Relaxed structures from a DFT study of interstitial H near the interface of SiO2 on Si(110)

They can include metastable forms and reference structures, such as a clean host or a free molecule. Learned potentials proposed many of the starting structures, and made any amorphous part.

A periodic cell (H7O73Si152, charge -1), relaxed in r2SCAN:
232
Lattice="10.8886 0 0 0 11.5491 0 -0.1241 0.8352 31.0585" pbc="T T T"
Si 1.519 4.104 0.528
Si 1.497 0.321 0.612
Si 7.922 2.163 0.637
Si 7.958 6.09 0.634
Si 2.863 6.051 0.69
Si 1.435 7.903 0.664
Si 2.723 9.874 0.703
Si 6.623 0.214 0.841
Si 2.9 2.207 0.769
Si 8.065 9.931 0.807
Si 6.671 4.14 0.85
Si 6.681 8.041 0.855
Si 9.502 2.209 2.437
Si 0.028 4.125 2.43
Si 9.518 6.051 2.447
Si 0.013 0.306 2.493
Si -0.005 7.968 2.547
Si 9.54 9.918 2.621
Si 4.069 6.051 2.705
Si 3.991 9.892 2.692
Si 5.344 0.258 2.771
Si 4.05 2.217 2.79
Si 5.401 4.13 2.785
Si 5.383 8.003 2.777
Si 1.295 0.294 4.506
Si 8.186 2.208 4.454
Si 1.288 4.139 4.472
Si 8.191 6.055 4.458
Si 1.297 7.977 4.532
Si 6.818 0.283 4.582
Si 2.639 2.219 4.621
Si 6.837 4.134 4.6
Si 2.655 6.057 4.564
Si 6.83 7.983 4.6
Si 2.638 9.909 4.581
Si 8.184 9.912 4.56
Si 9.501 2.212 6.421
Si 10.853 4.142 6.426
Si 9.499 6.066 6.431
Si 5.429 0.292 6.487
Si 10.859 0.291 6.455
Si 4.061 2.22 6.497
Si 5.437 4.14 6.494
Si 4.061 6.06 6.466
Si 5.431 7.986 6.496
Si 10.859 7.984 6.476
Si 4.059 9.914 6.471
Si 9.508 9.913 6.495
Si 1.35 0.293 8.376
Si 6.778 0.293 8.414
Si 2.708 2.221 8.414
Si 8.142 2.218 8.358
Si 1.342 4.143 8.355
Si 6.782 4.144 8.416
Si 2.71 6.066 8.393
Si 8.14 6.071 8.367
Si 1.349 7.99 8.395
Si 6.776 7.992 8.427
Si 2.712 9.916 8.405
Si 8.14 9.916 8.411
Si -0.011 0.295 10.303
Si 5.423 0.295 10.339
Si 4.062 2.222 10.338
Si 9.512 2.219 10.279
Si 5.424 4.149 10.338
Si -0.016 4.15 10.282
Si 4.064 6.074 10.324
Si 9.511 6.077 10.289
Si -0.006 7.996 10.33
Si 4.062 9.919 10.341
Si 9.518 9.918 10.322
Si 5.427 7.998 10.358
Si 8.146 2.221 12.202
Si 1.342 4.158 12.213
Si 6.796 4.155 12.247
Si 2.711 6.084 12.248
Si 8.156 6.083 12.218
Si 1.342 11.843 12.238
Si 2.698 2.224 12.253
Si 1.343 8.004 12.277
Si 6.796 8.011 12.284
Si 2.709 9.924 12.273
Si 8.17 9.922 12.251
Si 6.796 11.835 12.251
Si 4.098 2.212 14.148
Si 9.518 2.216 14.104
Si -0.029 4.151 14.124
Si 9.507 6.096 14.142
Si 5.43 4.153 14.167
Si 4.103 6.109 14.154
Si -0.011 8.008 14.22
Si 5.45 8.033 14.232
Si 4.05 9.929 14.221
Si 9.505 9.922 14.191
Si -0.015 11.846 14.159
Si 5.441 11.839 14.179
Si 1.47 4.134 15.934
Si 8.191 2.221 16.03
Si 2.716 6.1 16.037
Si 8.112 6.106 16.036
Si 2.778 2.19 16.073
Si 6.81 4.146 16.069
Si 8.168 9.949 16.135
Si 1.324 11.88 16.094
Si 6.792 11.854 16.112
Si 1.299 8 16.198
Si 6.741 8.046 16.226
Si 2.674 9.929 16.156
Si 0.174 4.207 17.823
Si 9.629 2.363 17.9
Si 9.563 6.008 17.863
Si 4.122 2.219 18.026
Si 5.461 4.144 18.009
Si 4.021 6.006 17.983
Si 5.419 11.808 18.048
Si 10.779 8.008 18.145
Si 9.548 10.033 18.063
Si 0.066 11.95 18.108
Si 5.259 7.981 18.163
Si 3.907 10.002 18.192
O 8.592 2.797 19.117
H 3.229 2.265 19.217
O 1.05 4.23 19.233
O 8.624 5.55 19.154
O 3.07 5.931 19.327
O 8.466 10.111 19.311
O 1.146 11.967 19.32
O 6.382 4.185 19.389
O 6.379 11.742 19.392
O 2.927 10.262 19.458
O 6.105 7.684 19.572
Si 7.968 4.174 19.705
H 0.023 10.228 20.082
Si 1.903 5.222 20.192
Si 1.496 10.556 20.336
Si 7.412 10.858 20.262
Si 0.511 7.892 20.458
O 0.954 6.356 20.821
O 1.598 8.944 21.01
H 10.059 8.08 21.07
Si 6.136 8.176 21.104
O 6.661 9.705 21.117
O 8.285 4.125 21.265
O 8.109 11.871 21.316
O 2.531 4.37 21.399
O 4.665 8.167 21.785
O 1.689 11.375 21.766
O 7.038 7.199 22.055
O 3.09 1.966 22.331
O 4.954 3.869 22.336
Si 3.361 3.552 22.48
Si 8.721 4.589 22.726
Si 7.735 0.791 22.814
O 6.665 1.987 22.83
O 9.214 6.137 22.819
Si 2.014 0.896 22.905
O 9.932 3.681 23.258
Si 8.13 7.26 23.264
Si 6.095 3.382 23.386
Si 4.477 8.29 23.383
O 8.455 8.852 23.449
O 0.727 1.713 23.473
O 9.071 1.2 23.603
O 7.348 4.387 23.589
O 7.027 11.129 23.585
O 3.264 9.249 23.78
H 0.41 9.569 23.886
Si 10.211 2.267 23.989
O 2.939 3.952 24.009
O 4.139 6.819 23.998
O 5.857 8.863 24.038
Si 7.25 9.674 24.202
O 2.628 11.705 24.222
O 0.817 9.782 24.73
Si 2.385 10.194 24.746
O 5.352 3.247 24.832
O 7.816 6.839 24.824
Si 3.885 3.748 25.313
Si 3.592 6.659 25.516
O 10.115 2.523 25.597
O 1.992 6.927 25.601
O 7.611 9.889 25.767
O 10.264 7.128 25.917
O 9.029 4.865 26.131
O 3.962 5.184 26.07
Si 8.788 6.465 26.066
O 3.261 2.638 26.295
O 2.857 10.01 26.294
H 6.669 12.219 26.281
O 4.339 7.797 26.381
Si 0.797 7.039 26.677
Si 9.449 3.433 26.751
Si 6.77 10.848 26.781
O 5.313 10.218 26.966
Si 4.054 9.24 27.059
O 8.12 2.781 27.426
O 8.105 7.031 27.419
O 1.357 1.294 27.579
Si 2.639 2.262 27.721
O 0.886 5.759 27.65
O 1.018 8.292 27.666
O 10.462 3.596 28.01
O 7.472 10.844 28.241
O 9.854 12.009 28.353
O 2.171 3.618 28.484
O 9.686 9.404 28.506
O 3.723 1.47 28.636
Si 0.798 4.471 28.589
O 3.837 8.882 28.63
O 7.368 4.945 28.725
Si 7.44 3.347 28.781
Si 7.403 6.545 28.779
Si 0.366 9.161 28.838
Si 0.532 12.108 28.751
O 5.916 2.834 28.861
O 5.893 7.131 28.872
O 1.109 10.602 28.922
Si 8.928 10.783 28.887
Si 4.746 7.989 29.633
Si 4.79 2.05 29.699
O 8.291 2.905 30.103
O 0.571 4.879 30.143
O 8.285 6.987 30.083
O 0.662 1.321 30.179
O 0.49 8.49 30.305
O 3.758 6.989 30.443
O 8.85 10.872 30.496
O 5.514 0.889 30.561
O 5.503 8.996 30.645
H 3.537 10.711 30.617
O 3.998 3.037 30.708
H 5.585 5.031 30.781

A periodic cell (H7O73Si152, charge -1), relaxed in r2SCAN:
232
Lattice="10.8886 0 0 0 11.5491 0 -0.1241 0.8352 31.0585" pbc="T T T"
Si 1.513 4.122 0.5
Si 1.489 0.327 0.61
Si 7.916 2.158 0.616
Si 7.95 6.082 0.639
Si 2.893 2.215 0.742
Si 2.86 6.066 0.675
Si 1.424 7.912 0.69
Si 2.714 9.879 0.705
Si 6.617 0.207 0.824
Si 6.662 4.133 0.844
Si 8.07 9.931 0.818
Si 6.688 8.041 0.862
Si 9.495 2.201 2.421
Si 0.027 4.115 2.412
Si 9.515 6.038 2.443
Si 0.009 0.301 2.492
Si 10.874 7.959 2.561
Si 9.539 9.911 2.626
Si 4.069 6.043 2.689
Si 3.989 9.886 2.688
Si 5.337 0.255 2.752
Si 4.037 2.212 2.77
Si 5.394 4.117 2.778
Si 5.379 7.996 2.774
Si 8.183 2.191 4.441
Si 1.292 0.278 4.501
Si 1.283 4.121 4.457
Si 2.652 6.037 4.546
Si 8.185 6.035 4.45
Si 1.297 7.958 4.53
Si 8.174 9.897 4.549
Si 6.81 0.269 4.563
Si 2.634 2.203 4.607
Si 6.831 4.114 4.591
Si 6.826 7.965 4.594
Si 2.634 9.893 4.575
Si 10.856 0.265 6.448
Si 9.499 2.185 6.409
Si 10.849 4.115 6.412
Si 4.056 6.029 6.448
Si 9.495 6.039 6.42
Si 5.421 0.268 6.466
Si 4.054 2.194 6.483
Si 5.433 4.111 6.483
Si 5.423 7.957 6.484
Si 10.854 7.957 6.466
Si 4.054 9.887 6.463
Si 9.506 9.887 6.473
Si 8.138 2.182 8.344
Si 1.335 4.108 8.344
Si 1.346 0.258 8.37
Si 6.774 0.258 8.385
Si 2.702 2.187 8.399
Si 6.78 4.106 8.402
Si 2.707 6.027 8.375
Si 8.133 6.035 8.353
Si 1.347 7.952 8.381
Si 6.77 7.955 8.411
Si 2.708 9.88 8.4
Si 8.132 9.88 8.374
Si 4.06 2.179 10.32
Si 9.506 2.173 10.268
Si -0.028 4.105 10.27
Si 5.426 4.101 10.324
Si 4.065 6.023 10.301
Si 9.5 6.03 10.275
Si -0.014 7.948 10.306
Si 5.423 7.95 10.343
Si 4.061 9.874 10.336
Si 9.512 9.871 10.27
Si -0.019 11.798 10.294
Si 5.42 11.802 10.305
Si 2.685 2.172 12.228
Si 8.151 2.167 12.199
Si 1.334 4.103 12.198
Si 6.789 4.093 12.242
Si 2.706 6.019 12.215
Si 8.15 6.025 12.21
Si 1.349 7.944 12.242
Si 8.16 9.865 12.18
Si 1.338 11.791 12.23
Si 6.793 11.785 12.208
Si 6.785 7.954 12.27
Si 2.705 9.872 12.269
Si 4.055 2.138 14.136
Si 9.533 2.163 14.104
Si -0.008 4.091 14.131
Si 4.087 6.03 14.122
Si 9.518 6.028 14.125
Si 9.527 9.854 14.076
Si 5.421 11.789 14.117
Si 5.408 4.07 14.156
Si 0.005 7.942 14.178
Si 5.418 7.955 14.21
Si 4.04 9.873 14.226
Si -0.009 11.783 14.16
Si 8.106 9.861 15.913
Si 8.215 2.162 16.033
Si 1.478 4.064 15.969
Si 2.737 6.032 16.028
Si 8.087 6.019 15.99
Si 6.808 11.804 15.997
Si 2.754 2.094 16.092
Si 6.793 4.063 16.055
Si 1.331 7.937 16.152
Si 6.725 7.965 16.179
Si 2.688 9.884 16.199
Si 1.265 11.787 16.155
Si 9.521 5.884 17.816
Si 0.179 4.122 17.867
Si 9.294 9.811 17.885
Si 4.17 2.116 17.999
Si 9.624 2.263 17.961
Si 5.451 4.085 18.007
Si 4.061 5.988 17.97
Si 10.694 7.914 17.979
Si 5.577 11.761 17.994
Si 10.723 11.699 18.106
Si 5.333 7.945 18.188
Si 4.051 9.98 18.177
O 8.076 9.692 18.949
O 8.595 5.496 19.135
H 3.282 2.113 19.202
O 8.608 2.76 19.162
O 6.641 11.748 19.207
O 1.024 4.284 19.295
O 3.079 5.949 19.293
O 6.366 4.114 19.387
O 0.876 11.532 19.371
O 6.077 7.671 19.637
O 3.185 10.302 19.559
Si 7.947 4.126 19.726
Si 1.906 5.313 20.194
Si 7.703 10.908 20.196
H 9.19 11.196 20.179
Si 0.295 7.911 20.269
Si 1.801 10.634 20.351
O 1.135 9.216 20.749
O 1.003 6.526 20.766
H 9.862 7.98 20.922
Si 6.237 8.286 21.124
O 6.916 9.734 21.118
O 8.239 4.141 21.291
O 7.587 0.579 21.384
O 2.533 4.535 21.452
O 1.961 11.456 21.73
O 4.754 8.363 21.825
O 7.042 7.232 22.097
O 3.052 2.129 22.378
Si 3.345 3.707 22.549
O 4.944 3.994 22.457
Si 8.722 4.607 22.738
O 9.224 6.156 22.83
Si 7.533 0.861 22.922
Si 2.053 0.986 22.929
O 9.954 3.706 23.236
O 6.452 2.005 23.255
Si 8.138 7.276 23.292
O 0.653 1.653 23.396
Si 4.533 8.385 23.422
O 8.499 8.853 23.526
O 8.964 1.276 23.564
Si 6.046 3.509 23.56
O 7.378 4.422 23.64
O 7.022 11.128 23.742
O 3.317 9.358 23.819
Si 10.16 2.263 23.945
O 4.103 6.912 24.002
O 2.879 4.087 24.068
O 5.909 8.849 24.141
Si 7.3 9.671 24.294
O 2.659 11.824 24.26
H 0.473 9.15 24.447
O 0.824 10.033 24.577
O 7.811 6.833 24.844
Si 2.407 10.305 24.76
O 5.313 3.567 25.009
Si 3.79 3.917 25.403
Si 3.528 6.801 25.516
O 10.116 2.528 25.564
O 1.932 7.124 25.564
O 10.247 7.191 25.94
O 7.655 9.855 25.87
O 9.075 4.891 26.132
Si 8.785 6.48 26.08
O 3.772 5.344 26.169
O 3.194 2.736 26.32
O 2.835 10.104 26.322
H 6.799 12.247 26.309
O 4.314 7.911 26.376
Si 9.466 3.44 26.727
Si 0.781 7.071 26.696
Si 6.807 10.877 26.815
O 5.305 10.335 26.94
Si 4.055 9.349 27.068
O 8.129 2.808 27.405
O 8.104 7.032 27.435
O 1.344 1.304 27.591
O 0.93 5.734 27.575
Si 2.618 2.281 27.741
O 1.002 8.28 27.734
O 10.475 3.6 27.992
O 7.441 10.852 28.31
O 9.835 12.015 28.355
O 9.664 9.412 28.522
O 3.721 1.473 28.615
O 2.159 3.613 28.55
Si 0.798 4.487 28.576
O 3.864 8.968 28.637
O 7.328 4.951 28.72
O 5.923 2.813 28.844
Si 7.438 3.353 28.762
Si 7.382 6.55 28.784
Si 0.511 12.117 28.758
O 5.881 7.158 28.863
Si 0.337 9.173 28.88
O 1.087 10.611 28.942
Si 8.915 10.794 28.913
Si 4.744 8.03 29.625
Si 4.794 2.038 29.683
O 8.293 2.917 30.084
O 0.555 4.945 30.114
O 8.27 6.979 30.087
O 0.637 1.329 30.186
O 0.447 8.511 30.348
O 3.733 7.034 30.414
O 5.511 0.872 30.544
O 8.878 10.884 30.523
H 3.524 10.705 30.616
O 4.006 3.024 30.698
O 5.51 9.008 30.656
H 5.571 5.039 30.778

A periodic cell (H7O73Si152, net moment 1 μB), relaxed in r2SCAN:
232
Lattice="10.8886 0 0 0 11.5491 0 -0.1241 0.8352 31.0585" pbc="T T T"
Si 1.529 4.092 0.536
Si 1.508 0.313 0.617
Si 7.934 2.153 0.624
Si 7.966 6.075 0.647
Si 2.872 6.042 0.686
Si 1.442 7.894 0.679
Si 2.73 9.864 0.709
Si 6.636 0.203 0.835
Si 2.916 2.196 0.767
Si 6.679 4.126 0.85
Si 8.078 9.921 0.813
Si 6.695 8.03 0.865
Si 9.508 2.194 2.433
Si 0.035 4.109 2.435
Si 0.019 0.294 2.496
Si 9.525 6.034 2.455
Si 0 7.953 2.556
Si 9.548 9.904 2.626
Si 4.075 6.035 2.703
Si 3.998 9.879 2.697
Si 5.352 0.244 2.765
Si 4.057 2.201 2.791
Si 5.405 4.113 2.784
Si 5.387 7.989 2.78
Si 1.297 0.277 4.511
Si 8.188 2.19 4.45
Si 1.29 4.121 4.476
Si 8.191 6.036 4.461
Si 1.301 7.959 4.536
Si 6.82 0.266 4.58
Si 2.64 2.201 4.621
Si 6.839 4.115 4.601
Si 2.657 6.038 4.56
Si 6.832 7.965 4.603
Si 2.639 9.893 4.584
Si 8.184 9.895 4.56
Si 9.5 2.191 6.42
Si 10.85 4.121 6.428
Si 9.497 6.045 6.432
Si 5.425 0.271 6.482
Si 10.856 0.27 6.458
Si 4.059 2.198 6.498
Si 5.434 4.118 6.493
Si 4.059 6.038 6.462
Si 5.426 7.965 6.494
Si 10.856 7.963 6.475
Si 4.057 9.893 6.475
Si 9.507 9.892 6.495
Si 1.344 0.268 8.381
Si 6.771 0.27 8.407
Si 2.701 2.196 8.412
Si 8.133 2.194 8.353
Si 1.337 4.118 8.356
Si 6.775 4.119 8.416
Si 2.704 6.04 8.386
Si 8.131 6.047 8.363
Si 1.345 7.966 8.393
Si 6.769 7.969 8.424
Si 2.706 9.892 8.409
Si 8.13 9.893 8.403
Si 4.052 2.195 10.338
Si 9.502 2.192 10.273
Si -0.031 4.12 10.277
Si 5.413 4.119 10.337
Si 4.057 6.046 10.315
Si 9.504 6.048 10.28
Si -0.024 7.971 10.319
Si 4.053 9.892 10.348
Si 9.504 9.893 10.313
Si -0.026 11.816 10.304
Si 5.409 11.818 10.329
Si 5.415 7.97 10.353
Si 2.676 2.194 12.247
Si 8.137 2.186 12.195
Si 1.325 4.129 12.21
Si 6.785 4.124 12.248
Si 8.15 6.047 12.208
Si 2.684 6.055 12.222
Si 8.148 9.891 12.238
Si 1.324 11.814 12.242
Si 6.779 11.809 12.238
Si 1.32 7.976 12.261
Si 6.786 7.971 12.273
Si 2.692 9.892 12.28
Si 4.066 2.188 14.144
Si 9.516 2.195 14.098
Si -0.033 4.122 14.135
Si 4.063 6.07 14.122
Si 9.499 6.053 14.129
Si 5.39 4.128 14.154
Si -0.034 7.977 14.197
Si 5.416 7.978 14.198
Si 4.051 9.885 14.223
Si 9.488 9.883 14.177
Si -0.036 11.806 14.172
Si 5.408 11.815 14.154
Si 8.125 2.223 15.967
Si 1.429 4.111 15.976
Si 8.082 6.043 16
Si 2.686 6.075 16.015
Si 2.784 2.195 16.099
Si 6.729 4.126 16.08
Si 8.066 9.887 16.053
Si 1.395 11.833 16.053
Si 6.765 11.834 16.068
Si 1.288 7.981 16.163
Si 6.7 7.969 16.186
Si 2.711 9.876 16.193
Si 9.482 5.978 17.848
Si 9.407 2.623 17.859
Si 0.159 4.24 17.887
Si 5.384 4.168 18.045
Si 3.962 6.021 17.962
Si 9.393 9.855 17.957
Si 0.156 11.451 17.969
Si 5.466 11.805 18.021
Si 4.122 2.188 18.054
Si 10.717 7.936 18.053
Si 5.304 7.919 18.156
Si 4.05 9.952 18.185
H 10.085 1.208 18.292
O 8.349 2.958 19.054
H 3.204 2.161 19.233
O 8.529 5.662 19.17
O 1 4.273 19.318
O 3.007 5.998 19.308
O 6.453 11.724 19.342
O 8.56 10.111 19.359
O 0.996 11.374 19.357
O 6.232 4.36 19.465
O 6.101 7.651 19.595
O 3.28 10.194 19.644
Si 7.82 4.327 19.75
Si 1.883 5.296 20.226
Si 7.447 10.85 20.264
Si 0.305 7.882 20.353
Si 1.894 10.534 20.42
O 0.953 6.468 20.839
O 1.206 9.14 20.847
H 9.871 8.001 20.995
Si 6.126 8.173 21.119
O 6.675 9.696 21.095
O 8.235 4.201 21.278
O 8.11 11.883 21.314
O 2.55 4.486 21.438
O 1.986 11.433 21.746
O 4.649 8.203 21.798
O 7.013 7.199 22.088
O 3.128 2.078 22.37
O 4.985 3.964 22.376
Si 3.39 3.667 22.522
Si 8.734 4.605 22.743
Si 7.725 0.817 22.811
O 6.648 2.012 22.812
O 9.213 6.158 22.839
Si 2.111 0.962 22.948
O 9.969 3.682 23.192
Si 8.119 7.273 23.291
O 0.733 1.679 23.41
Si 6.11 3.405 23.414
Si 4.464 8.322 23.404
O 8.435 8.866 23.454
O 9.063 1.236 23.588
O 7.394 4.368 23.644
O 7.019 11.152 23.576
O 3.225 9.272 23.77
Si 10.233 2.275 23.957
O 2.952 4.038 24.047
O 4.131 6.848 24.008
O 5.84 8.905 24.046
Si 7.243 9.703 24.21
O 2.702 11.765 24.261
O 0.799 10.063 24.603
H 0.371 9.206 24.653
O 5.353 3.259 24.848
Si 2.396 10.251 24.762
O 7.83 6.856 24.851
Si 3.898 3.784 25.349
Si 3.614 6.686 25.541
O 10.151 2.552 25.559
O 2.011 6.958 25.631
O 7.613 9.919 25.767
O 10.297 7.168 25.919
O 9.091 4.888 26.126
O 3.996 5.218 26.104
Si 8.819 6.483 26.084
O 3.252 2.666 26.3
O 2.865 10.004 26.297
H 6.699 12.253 26.295
O 4.377 7.831 26.376
Si 9.479 3.44 26.737
Si 0.817 7.027 26.718
Si 6.782 10.881 26.793
O 5.314 10.268 26.957
Si 4.079 9.264 27.071
O 8.14 2.797 27.397
O 8.145 7.039 27.438
O 1.372 1.289 27.58
Si 2.65 2.26 27.732
O 0.891 5.737 27.658
O 1.03 8.287 27.692
O 10.486 3.573 28.002
O 7.482 10.851 28.249
O 9.866 12.01 28.355
O 2.185 3.61 28.504
O 9.696 9.407 28.502
O 3.746 1.464 28.623
Si 0.806 4.449 28.608
O 3.864 8.891 28.633
O 7.379 4.944 28.703
O 5.934 2.824 28.844
Si 7.456 3.345 28.765
Si 7.419 6.543 28.789
Si 0.543 12.108 28.757
O 5.91 7.133 28.866
Si 0.369 9.164 28.861
O 1.119 10.6 28.928
Si 8.939 10.786 28.895
Si 4.763 7.986 29.638
Si 4.812 2.041 29.692
O 8.305 2.904 30.087
O 8.298 6.971 30.094
O 0.675 1.322 30.181
O 0.568 4.865 30.153
O 0.483 8.491 30.322
O 3.764 6.988 30.433
O 5.536 0.877 30.548
O 8.866 10.864 30.502
H 3.546 10.697 30.623
O 4.014 3.021 30.703
O 5.52 8.987 30.652
H 5.596 5.025 30.776

A periodic cell (H7O73Si152, charge +1), relaxed in r2SCAN:
232
Lattice="10.8886 0 0 0 11.5491 0 -0.1241 0.8352 31.0585" pbc="T T T"
Si 1.531 4.096 0.543
Si 1.507 0.315 0.619
Si 7.931 2.155 0.63
Si 2.871 6.045 0.689
Si 7.964 6.077 0.652
Si 1.442 7.896 0.682
Si 2.728 9.866 0.71
Si 6.635 0.205 0.84
Si 2.913 2.197 0.772
Si 8.076 9.923 0.817
Si 6.676 4.129 0.854
Si 6.695 8.033 0.87
Si 9.507 2.197 2.437
Si 0.034 4.112 2.44
Si 0.018 0.296 2.499
Si 9.525 6.037 2.459
Si -0.002 7.956 2.56
Si 9.548 9.907 2.63
Si 4.075 6.039 2.707
Si 3.996 9.882 2.699
Si 5.349 0.247 2.769
Si 4.056 2.204 2.796
Si 5.403 4.116 2.788
Si 5.385 7.992 2.784
Si 1.296 0.28 4.512
Si 8.186 2.193 4.452
Si 1.29 4.124 4.48
Si 8.19 6.04 4.463
Si 1.301 7.962 4.538
Si 6.82 0.269 4.582
Si 2.638 2.204 4.623
Si 6.838 4.118 4.603
Si 2.655 6.041 4.562
Si 6.832 7.969 4.606
Si 2.637 9.895 4.585
Si 8.182 9.898 4.563
Si 9.499 2.194 6.42
Si 10.848 4.124 6.43
Si 9.497 6.048 6.434
Si 5.423 0.275 6.482
Si 10.854 0.273 6.458
Si 4.058 2.202 6.499
Si 5.432 4.121 6.493
Si 4.058 6.041 6.463
Si 5.424 7.968 6.495
Si 10.854 7.967 6.477
Si 4.056 9.896 6.475
Si 9.507 9.896 6.497
Si 1.344 0.272 8.38
Si 6.77 0.272 8.406
Si 2.699 2.2 8.413
Si 8.131 2.197 8.352
Si 1.335 4.122 8.358
Si 6.775 4.122 8.415
Si 2.702 6.045 8.387
Si 8.129 6.05 8.364
Si 1.344 7.969 8.393
Si 6.768 7.972 8.425
Si 2.704 9.895 8.409
Si 8.128 9.896 8.405
Si 4.052 2.198 10.338
Si 9.5 2.195 10.271
Si -0.033 4.125 10.282
Si 5.413 4.123 10.336
Si 4.055 6.049 10.316
Si 9.499 6.052 10.282
Si -0.022 7.973 10.319
Si 4.053 9.895 10.347
Si 9.504 9.894 10.315
Si -0.027 11.819 10.302
Si 5.41 11.821 10.328
Si 5.415 7.974 10.354
Si 2.675 2.197 12.247
Si 8.134 2.194 12.193
Si 1.326 4.13 12.212
Si 6.784 4.128 12.248
Si 2.687 6.054 12.226
Si 8.144 6.054 12.211
Si 8.15 9.896 12.241
Si 1.325 11.814 12.238
Si 6.781 11.811 12.237
Si 1.326 7.976 12.262
Si 6.782 7.981 12.279
Si 2.691 9.896 12.279
Si 4.067 2.188 14.143
Si 9.517 2.197 14.092
Si -0.031 4.126 14.136
Si 4.065 6.072 14.131
Si 9.495 6.058 14.133
Si 5.397 4.125 14.158
Si -0.027 7.976 14.201
Si 5.414 7.985 14.213
Si 4.038 9.895 14.229
Si 9.49 9.883 14.18
Si -0.035 11.811 14.166
Si 5.409 11.816 14.153
Si 8.12 2.197 15.963
Si 1.445 4.116 15.976
Si 8.075 6.043 16.002
Si 2.702 6.08 16.03
Si 2.801 2.201 16.11
Si 6.733 4.118 16.09
Si 8.065 9.883 16.061
Si 6.755 11.825 16.077
Si 1.391 11.866 16.053
Si 1.294 7.978 16.166
Si 6.693 7.965 16.202
Si 2.703 9.885 16.209
Si 9.477 5.961 17.846
Si 9.432 2.589 17.855
Si 0.185 4.231 17.895
Si 3.975 6.01 17.983
Si 9.382 9.843 17.974
Si 0.146 11.472 17.98
Si 5.469 11.8 18.04
Si 4.127 2.183 18.074
Si 5.404 4.153 18.064
Si 10.726 7.92 18.059
Si 5.3 7.917 18.181
Si 4.039 9.955 18.204
H 10.043 1.172 18.343
O 8.417 2.92 19.073
H 3.205 2.165 19.249
O 8.549 5.629 19.176
O 0.989 4.282 19.336
O 3.004 5.985 19.313
O 6.473 11.717 19.342
O 8.582 10.116 19.381
O 0.971 11.411 19.365
O 6.275 4.303 19.469
O 6.107 7.648 19.608
O 3.25 10.219 19.642
Si 7.859 4.288 19.771
Si 1.886 5.298 20.249
Si 7.455 10.849 20.286
Si 0.297 7.882 20.369
Si 1.873 10.559 20.433
O 1.175 9.164 20.833
O 0.964 6.479 20.852
H 9.855 7.989 20.991
Si 6.127 8.169 21.139
O 6.677 9.693 21.097
O 8.278 4.172 21.292
O 8.116 11.889 21.325
O 2.551 4.482 21.451
O 4.646 8.202 21.803
O 1.966 11.452 21.752
O 7.016 7.194 22.096
O 3.13 2.078 22.376
O 4.988 3.964 22.381
Si 3.395 3.666 22.54
Si 7.731 0.822 22.828
O 6.653 2.016 22.818
Si 8.748 4.605 22.765
O 9.217 6.161 22.837
Si 2.111 0.97 22.968
O 9.981 3.692 23.227
Si 8.121 7.271 23.304
O 0.738 1.688 23.432
Si 6.112 3.408 23.424
Si 4.46 8.322 23.414
O 8.433 8.866 23.458
O 9.07 1.243 23.595
O 7.394 4.375 23.642
O 7.025 11.152 23.579
O 3.221 9.274 23.771
Si 10.238 2.279 23.985
O 4.129 6.848 24.015
O 5.84 8.906 24.042
O 2.956 4.037 24.06
Si 7.242 9.703 24.22
O 2.709 11.761 24.265
O 0.796 10.075 24.599
H 0.347 9.237 24.733
Si 2.393 10.25 24.771
O 5.356 3.261 24.856
O 7.835 6.851 24.859
Si 3.903 3.786 25.366
O 10.152 2.543 25.584
Si 3.618 6.688 25.552
O 2.015 6.958 25.642
O 7.609 9.918 25.775
O 10.301 7.168 25.925
O 9.096 4.886 26.132
O 4.004 5.221 26.114
Si 8.825 6.48 26.096
H 6.707 0.707 26.3
O 3.256 2.666 26.313
O 2.858 9.998 26.303
O 4.384 7.837 26.377
Si 0.819 7.026 26.728
Si 9.477 3.439 26.756
Si 6.78 10.885 26.801
O 5.307 10.28 26.955
Si 4.08 9.267 27.076
O 8.134 2.799 27.407
O 8.148 7.038 27.447
O 1.369 1.29 27.586
Si 2.648 2.259 27.743
O 0.89 5.734 27.666
O 1.029 8.287 27.7
O 10.48 3.574 28.021
O 7.476 10.848 28.258
O 9.861 12.011 28.359
O 2.183 3.609 28.516
O 9.693 9.407 28.507
O 3.741 1.462 28.635
Si 0.805 4.45 28.62
O 3.865 8.894 28.638
O 7.376 4.946 28.714
Si 7.451 3.347 28.774
Si 7.42 6.544 28.796
Si 0.538 12.108 28.762
O 5.929 2.825 28.852
O 5.912 7.138 28.873
Si 0.366 9.165 28.867
O 1.116 10.602 28.936
Si 8.936 10.786 28.9
Si 4.764 7.988 29.643
Si 4.809 2.041 29.7
O 8.301 2.904 30.095
O 8.299 6.973 30.103
O 0.67 1.324 30.187
O 0.568 4.87 30.164
O 0.48 8.492 30.33
O 3.764 6.99 30.44
O 8.865 10.866 30.508
O 5.534 0.878 30.557
H 3.549 10.699 30.629
O 4.015 3.022 30.714
O 5.517 8.99 30.661
H 5.59 5.028 30.784
